First-principles data

| formula | symmetry | case | method | result |
|---|---|---|---|---|
| Cd$_{3}$HgZn$_{2}$S$_{6}$ | No. 156 | substitutional nitrogen impurity at the sulfur site (N$_\text{S}$) (site 5 of 6), on 1 of 18 sublattice sites | r²SCAN | lattice constant a 3.971 Å; lattice constant c 20.05 Å; mean distance from the doped site to its 4 nearest neighbours 2.047 Å; change in volume per atom -2.698 % |
| Fe3Ir | Fm-3m | Mn substituting for Fe (next to 8 Fe), 1 in 24 | PET-OMat-S (machine-learned potential) | substitution energy 0.29 eV |
| ordered In$_{0.5}$Ga$_{0.25}$Al$_{0.25}$Sb | No. 38 | - | r²SCAN | lattice constant a 4.491 Å; lattice constant b 8.972 Å; lattice constant c 12.74 Å |
| Co$_{4}$Pt$_{2}$Cu | No. 166 | (11$\bar{2}$0) facet, film thickness 6.5 Å | GGA-PBEsol | magnetic moment 1.16 μB per atom |